First-principles data

Within r2SCAN+rVV10, the (013) surface of MoPd2 (Immm) is found to have a work function Φ of 4.85 eV.

Within an independent-particle absorption spectrum (r2SCAN+rVV10, shifted to G0W0's gap), Mg3ZnTe4 (I-42m) is found to have a theoretical optical absorption edge minus bandgap of 0.02 eV, an optical anisotropy Δn (589 nm) of 0.000 and a real refractive index (589 nm) of 2.39.

Mo₇Ta (No. 71) was studied in the bands' velocities (r2SCAN, with PBEsol's spin-orbit correction), where its plasma frequency ω_p (r²SCAN, with any spin-orbit correction) equals 6.99 eV.

InMg₂BiN₄ (No. 31) was studied in Boltzmann equation in the hybrid HSE06, where its fractional contribution of the wave-like channel to κ_ph at T = 300 K (BTE, HSE06 force constants) equals 0.26 %, its max-to-min anisotropy ratio of the phonon thermal conductivity at 300 K from HSE06 BTE calculations equals 1.69, its lattice thermal conductivity along the least conductive direction at 300 K (BTE, HSE06) equals 34.71 W/m·K, its mean phonon Γ/ω (HSE06, 300 K) equals 0.4 % and its average κ_L at 300 K (HSE06, BTE) equals 44.93 W/m·K.

Within DFT (r2SCAN), Ni₃Te₄ (No. 12) is found to have a current spin polarisation (positive for majority spin) of 0.00 %, a ħω_p (minimum over directions) of 3.76 eV, a plasma frequency maximized over polarization directions of 4.54 eV, an electron mean free path–resistivity product λρ_0 of 15.4 10⁻¹⁶ Ω m², a ρλ along the best axis of 13.1 10⁻¹⁶ Ω m² and a ρλ along the worst axis of 18.1 10⁻¹⁶ Ω m².

HgZn3Se4 (Pmn21) was studied in hybrid DFT (HSE06), where its theoretical minimum direct energy gap equals 1.60 eV, its crystal density equals 6.01 g cm⁻³ and its decomposition energy (negative if stable) equals 10 meV atom⁻¹.

Within hybrid DFT (HSE06), Al₄CdAs₄S (No. 1) is found to have a theoretical minimum direct energy gap of 2.54 eV.

Within an independent-particle absorption spectrum (r2SCAN, shifted to HSE06's gap), La₂Sr₂O₅ (No. 64) is found to have a refractive-index anisotropy Δn at 589 nm (when below the direct energy gap) of 0.038, a n at 589 nm (for ħω < direct E_g) of 2.03, a theoretical optical absorption edge minus bandgap of 0.12 eV, an optical anisotropy Δn (589 nm) of 0.038 and a real refractive index (589 nm) of 2.034.

Within DFT (r2SCAN), Cu₂ScP₂ (No. 164) is found to have a magnetization M of 0.00 Bohr magnetons per atom.

Within DFT (r2SCAN), the (331) surface plane of AuPd₇ (No. 225) is found to have a surface energy of 1.67 J/m².

MgZn2Te3 (Imm2) was studied in hybrid DFT (HSE06), where its theoretical band gap equals 2.49 eV.

Ru₂GeP (No. 11) (spin-orbit: if heavy) was studied in linear response in r2SCAN, where its λ equals 0.27.